With r2SCAN, we obtain for tetragonal Ni6Ga4AlTl (I4/mmm) an E_f of -0.2 eV per atom. With rVV10, we obtain for monoclinic BiSb3Se6 (Cm) a Hill shear modulus of 14.56 GPa, a Young's modulus (Voigt–Reuss–Hill average) of 38.25 GPa and an isotropic Poisson ratio (VRH) of 0.314. With PBEsol, we obtain for monoclinic CaZrGeO5 (C2/c) (ε_biax = +1.6% in the (001) plane) (remark: without LO-TO splitting) a highest optical phonon frequency at Γ of 829 cm⁻¹. With DD-RSH-CAM, we obtain for monoclinic Ag2AlInO4 (C2/m) a theoretical band gap of 2.8 eV.